| Crystal | Space group | System | Theory | Remark | Result |
|---|---|---|---|---|---|
| Al$_{5}$Cu$_{2}$PtCo$_{2}$ | P4mm | - | PBEsol | - | unit-cell edge length a 2.888 angstrom; unit-cell parameter c 15.02 angstrom |
| TaHfSe$_{4}$ | C2/m | two-dimensional structure, 1 layer | PBE+D3(BJ) | doubtful | DOS near E$_{F}$ (about ±0.2 eV) 0.386 states/eV per atom |
| TiSiC$_{2}$ | P6$_{3}$mc | - | PET-OMAD-S (machine-learned potential) | - | lowest Γ-point phonon frequency excluding acoustic modes (imaginary reported as negative) 100.0 cm⁻¹ |
| ZrSiN$_{2}$O | Cc | - | MACE-MPA-0 (machine-learned potential) | - | ΔH$_{f}$ -1.77 eV per atom |
| 2H-SiC | P6$_{3}$mc | (11$\bar{2}$0) facet, 6.2 Å film, hydrogen-capped | PBEsol | doubtful: it includes the strain energy of another functional's geometry | E$_{surf}$ with the bulk solid and H$_{2}$ molecules as reference states -0.004 J/m² |
| B$_{2}$O$_{3}$ | R$\bar{3}$c | two-dimensional structure, 4 layers | rev-vdW-DF2 | - | valence band maximum below the vacuum level 7.33 eV |
| NaCuCo2O4 | P-1 | - | r2SCAN | doubtful | directional harmonic mean hole mass ⟨1/m$_{h}$*⟩⁻¹ 1.975 m0 |
| rutile GeO2 | P42/mnm | neutral Ge vacancy, 24-atom cell, Ge-rich | PBE+D3(BJ) | doubtful: it includes the strain energy of another functional's geometry | defect formation energy 11.38 eV |